Calculated properties

| Crystal | Symmetry | Method | Colour CIELAB (L*) | Colour CIELAB (a*) | Colour CIELAB (b*) | Colour CIELAB (C*) |
|---|---|---|---|---|---|---|
| Pd2AuTe4 | C2/m | r²SCAN+rVV10 | 86 | -1 | 7 | 7 |
| Ti3TaRh4 | Pmma | r2SCAN meta-GGA | 77 | 3 | 3 | 4 |
| Ti5Ru4Au | P4/mmm | r2SCAN meta-GGA | 80 | 1 | -2 | 2 |
| V5Pt | C2/m | r2SCAN meta-GGA | 81 | 4 | 3 | 4 |
| Ba2Zn3Al | Fmmm | r2SCAN meta-GGA | 81 | -2 | 19 | 20 |
| V5Si3B | P63/mcm | r2SCAN meta-GGA | 77 | -2 | 6 | 6 |
| AuIr5S8 | F-43m | r2SCAN meta-GGA | 68 | 1 | -2 | 2 |
| Pt2AgZn2 | P4/mbm | r2SCAN meta-GGA | 81 | 3 | 3 | 5 |
| Y4Ru2Au | R-3m | r2SCAN meta-GGA | 79 | 2 | 6 | 6 |
| Mg4CuIn3 | P4/mmm | r2SCAN meta-GGA | 94 | -2 | 6 | 6 |
| Sr2Cu2In3 | C2/m | r2SCAN meta-GGA | 82 | 4 | 8 | 8 |
| YNiC2 | Amm2 | r2SCAN meta-GGA | 68 | 4 | 7 | 8 |